rev-vdW-DF2//r2SCAN+rVV10 predicts that the reaction HfCl4 → HfCl3* + Cl* at a full inhibitor layer of bis(dimethylamino)dimethylsilane (bound by SiMe2(NMe2)2 + H* → SiC4H12N* + C2H7N; 1.7 per nm²), less one molecule per cell, on amorphous HfO2 surface with an OH density of 6.7 nm⁻² (1.19 nm² supercell) (remark: not checked against measurements; one patch of a glass that a learned potential made) has a transition-state energy (relative to the separated reactants) of -1.47 eV, an activation barrier (from the adsorbed state) of 0.31 eV, a shift of the transition-state energy by the inhibitor (inhibited less uninhibited surface, each at its best site) of 0.29 eV and a reaction energy (from the separated reactants to the adsorbed products) of -1.81 eV. HSE06-D3(BJ)//r2SCAN+rVV10 predicts that the reaction [C5H9O2]* + Ru(tmm)(CO)3 → [C5H9O2]Ru(tmm)(CO)2* + CO (Ru(tmm)(CO)3 = tricarbonyl(trimethylenemethane)ruthenium) at a full inhibitor layer of pivalic acid (bound by tBuCOOH + OH* → C5H9O2* + H2O; 2.8 per nm²) on amorphous SiO2 surface with an OH density of 4.1 nm⁻² (1.45 nm² supercell) (remark: not checked against measurements; an unconfirmed saddle; one patch of a glass that a learned potential made; the slab has a lower form) has a transition-state energy (relative to the separated reactants) of 1.53 eV and an activation barrier (from the adsorbed state) of 2.16 eV. r2SCAN+rVV10 predicts that the reaction Ru(EtCp)2 → Ru(EtCp)* + EtCp* (Ru(EtCp)2 = bis(ethylcyclopentadienyl)ruthenium) at a full inhibitor layer of acetylacetone (enol) (bound by Hacac → C5H7O2* + ½ H2; 2.7 per nm²) on clean W(110) surface (1.48 nm² supercell) (remark: not checked against measurements; a structure isn't fully relaxed; from a constrained structure, not a true saddle; the inhibitors move aside, over an unknown barrier) has a transition-state energy (relative to the separated reactants) of 4.57 eV, an activation barrier (from the adsorbed state) of 5.36 eV and a shift of the transition-state energy by the inhibitor (inhibited less uninhibited surface, each at its best site) of 7.98 eV. optB88-vdW//r2SCAN+rVV10 gives the reaction [C5H4N]* + Mo(NtBu)2(NMe2)2 → NMe2* + [C5H4N]Mo(NtBu)2(NMe2)* (Mo(NtBu)2(NMe2)2 = bis(tert-butylimido)bis(dimethylamido)molybdenum) at a full inhibitor layer of pyridine (bound by pyridine → C5H4N* + ½ H2; 4.5 per nm²), less one molecule per cell, on bare TiN(100) (1.78 nm² cell) (remark: not checked against measurements; from a constrained structure, not a true saddle) a transition-state energy (relative to the separated reactants) of 3.16 eV and an activation barrier (from the adsorbed state) of 4.13 eV.